DFT results

- MgPb2S3 [Amm2, No. 38]: r2SCAN crystallographic density Dx 5.940 g/cm^3, mean distance to the closest neighbouring atom 2.617 angstrom, a-axis length 12.32 angstrom, unit cell dimension b 3.944 angstrom, c 12.30 angstrom, d_avg (Mg site to first-shell neighbours) 2.429 angstrom
- Hg2Mn3Se4Te [Imm2]: r2SCAN crystallographic density Dx 5.897 g/cm^3, mean distance to the closest neighbouring atom 2.616 angstrom, a-axis length 4.332 angstrom, unit cell dimension b 4.347 angstrom, c 30.19 angstrom, ⟨dNN⟩ (Mn site, 4-fold coordination) 2.599 angstrom
- ordered Ga0.625Al0.375As [R3m, No. 160], R3m-ordered, unlike-pair fraction 12%: HSE06 crystallographic density Dx 4.675 g/cm^3, mean distance to the closest neighbouring atom 2.457 angstrom, a-axis length 4.014 angstrom, c 78.60 angstrom
- AlNSeZn [R3m, No. 160]: r2SCAN crystallographic density Dx 4.943 g/cm^3, mean distance to the closest neighbouring atom 2.087 angstrom, a-axis length 3.434 angstrom, c 18.29 angstrom, ⟨dNN⟩ (N site, 4-fold coordination) 2.016 angstrom
- HgBr3 [C2]: PBEsol crystallographic density Dx 5.134 g/cm^3, mean distance to the closest neighbouring atom 2.598 angstrom, a-axis length 12.10 angstrom, unit cell dimension b 6.287 angstrom, c 8.903 angstrom, lattice angle β of the conventional cell 122.7 °
- C12H10I2CdN2O4 [P-1, No. 2]: HSE06+D3 crystallographic density Dx 2.537 g/cm^3, mean distance to the closest neighbouring atom 1.290 angstrom, a-axis length 4.087 angstrom, unit cell dimension b 7.535 angstrom, c 13.34 angstrom, ⟨dNN⟩ (I site, 6-fold coordination) 3.120 angstrom
- Ru3Pd3Al5Sn [Cmm2]: r2SCAN crystallographic density Dx 8.500 g/cm^3, mean distance to the closest neighbouring atom 2.587 angstrom, a-axis length 4.360 angstrom, unit cell dimension b 13.09 angstrom, c 6.000 angstrom, ⟨dNN⟩ (Sn site, 14-fold coordination) 2.855 angstrom
- Ge2IrPdSi2 [R-3m, No. 166]: r2SCAN crystallographic density Dx 8.345 g/cm^3, mean distance to the closest neighbouring atom 2.516 angstrom, a-axis length 4.130 angstrom, c 20.21 angstrom, ⟨dNN⟩ (Pd site, 8-fold coordination) 2.534 angstrom